First-principles data

O on N's site with added H near the interface of Al2O3 on GaN(0001), 6.2 Å deep in GaN, interface 2, N-face (000-1) GaN/Al2O3 / HSE06 (remark: one site in one model; shallow levels aren't counted; the passivant doesn't stay bonded at the defect) / charge state with minimum formation energy at the GaN VBM 2 e / stable defect charge state at E_F = E_C of GaN 0.00 e
a Ga dangling bond (backed by three N) with added S near the interface of Si3N4 on the polar faces of GaN, 0.6 Å into the GaN from interface 1, the Ga face, (0001), of GaN against Si3N4 / HSE06 (remark: one site in one model; shallow levels aren't counted; a lower structure may be missing; the passivant also bonds to other atoms; its rebonding leaves an atom further out short of a bond) / charge state with minimum formation energy at the GaN VBM 3 e / stable defect charge state at E_F = E_C of GaN -1 e
Ga3-coordinated Se that takes the place of an N dangling-bond atom near the interface of SiO2 deposited on polar-face GaN, 1.0 Å deep in GaN, interface 2, N-face (000-1) GaN/SiO2 / HISS (remark: one site in one model; shallow levels aren't counted; includes a wider rearrangement of the stack; its depth differs with its charge) / charge state with minimum formation energy at the GaN VBM 2 e / stable defect charge state at E_F = E_C of GaN 0.00 e